Computed values

According to DFT (r2SCAN), an extra O atom in amorphous Ta50C25N25 (mean over cells, most stable site half filled in equilibrium with ideal triplet O2 gas) (remark: not checked against measurements; a most stable site has a host atom moved to another place, and a lower one may have been missed; a learned potential made the glass) has a log₁₀(p/bar) of the gas at 25 °C of -126.0, a log₁₀(p/bar) of the gas at 100 °C of -98.8 and a log₁₀(p/bar) of the gas at 400 °C of -50.6.
According to DFT (r2SCAN), an added fluorine atom in amorphous Ta<sub>75</sub>Si<sub>25</sub> (gas-phase F<sub>2</sub> in equilibrium with the half-filled most stable site, ideal-gas approximation, mean over simulation cells) (remark: not checked against measurements; a most stable site has a host atom moved to another place, and a lower one may have been missed; a learned potential made the glass) has a log₁₀(p/bar) of the gas at 25 °C of -75.0, a log₁₀(p/bar) of the gas at 100 °C of -58.1 and a log₁₀(p/bar) of the gas at 400 °C of -28.3.
At the RPBE on rescaled r²SCAN geometries level, an added oxygen atom in amorphous W<sub>39</sub>Si<sub>23</sub>N<sub>38</sub> (mean over supercells, 50 % occupancy of the lowest-energy site vs. ideal triplet O<sub>2</sub> gas) (remark: not checked against measurements; a most stable site has a host atom moved to another place, and a lower one may have been missed; a site's energy may be too low, if the glass itself settled; a cell of the glass isn't fully settled; a learned potential made the glass) shows a log₁₀(p/bar) of the gas at 25 °C of -101.3, a log₁₀(p/bar) of the gas at 100 °C of -79.0 and a log₁₀(p/bar) of the gas at 400 °C of -39.5.
According to DFT (r2SCAN), an added chlorine atom in amorphous W<sub>64</sub>B<sub>20</sub>N<sub>16</sub> (gas-phase Cl<sub>2</sub> in equilibrium with the half-filled most stable site, ideal-gas approximation, mean over simulation cells) (remark: not checked against measurements; a most stable site has a host atom moved to another place, and a lower one may have been missed; a learned potential made the glass) has a log₁₀(p/bar) of the gas at 25 °C of 38.6, a log₁₀(p/bar) of the gas at 100 °C of 32.8 and a log₁₀(p/bar) of the gas at 400 °C of 22.3.
At the RPBE on rescaled r²SCAN geometries level, an added fluorine atom in amorphous WSi<sub>2</sub> (gas-phase F<sub>2</sub> in equilibrium with the half-filled most stable site, ideal-gas approximation, mean over simulation cells) (remark: not checked against measurements; a cell of the glass isn't fully settled; a most stable site has a host atom moved to another place, and a lower one may have been missed; a learned potential made the glass) shows a log₁₀(p/bar) of the gas at 25 °C of -68.4, a log₁₀(p/bar) of the gas at 100 °C of -52.9 and a log₁₀(p/bar) of the gas at 400 °C of -25.7.
According to PBEsol on rescaled r²SCAN geometries, an added oxygen atom in amorphous Ta<sub>36</sub>Si<sub>14</sub>N<sub>50</sub> (mean over supercells, 50 % occupancy of the lowest-energy site vs. ideal triplet O<sub>2</sub> gas) (remark: not checked against measurements; a most stable site has a host atom moved to another place, and a lower one may have been missed; a cell of the glass isn't fully settled; a learned potential made the glass) has a log₁₀(p/bar) of the gas at 25 °C of -131.1, a log₁₀(p/bar) of the gas at 100 °C of -102.8 and a log₁₀(p/bar) of the gas at 400 °C of -52.8.
According to RPBE on rescaled r²SCAN geometries, an added oxygen atom in amorphous ZrB<sub>2</sub> (mean over supercells, 50 % occupancy of the lowest-energy site vs. ideal triplet O<sub>2</sub> gas) (remark: not checked against measurements; a most stable site has a host atom moved to another place, and a lower one may have been missed; a cell of the glass isn't fully settled; a learned potential made the glass) has a log₁₀(p/bar) of the gas at 25 °C of -104.2, a log₁₀(p/bar) of the gas at 100 °C of -81.3 and a log₁₀(p/bar) of the gas at 400 °C of -40.9.
According to DFT (r2SCAN), an added sulfur atom in amorphous Ta<sub>36</sub>Si<sub>14</sub>N<sub>50</sub> (mean over supercells, 50 % occupancy of the lowest-energy site vs. ideal triplet S<sub>2</sub> gas) (remark: not checked against measurements; a most stable site has a host atom moved to another place, and a lower one may have been missed; a cell of the glass isn't fully settled; a learned potential made the glass) has a log₁₀(p/bar) of the gas at 25 °C of -50.3, a log₁₀(p/bar) of the gas at 100 °C of -38.2 and a log₁₀(p/bar) of the gas at 400 °C of -16.7.
According to PBEsol on rescaled r²SCAN geometries, an extra O atom in amorphous WN (mean over cells, most stable site half filled in equilibrium with ideal triplet O2 gas) (remark: not checked against measurements; a most stable site has a host atom moved to another place, and a lower one may have been missed; the glass itself settled at a site, which makes this unsure; a learned potential made the glass) has a log₁₀(p/bar) of the gas at 25 °C of -83.3, a log₁₀(p/bar) of the gas at 100 °C of -64.6 and a log₁₀(p/bar) of the gas at 400 °C of -31.5.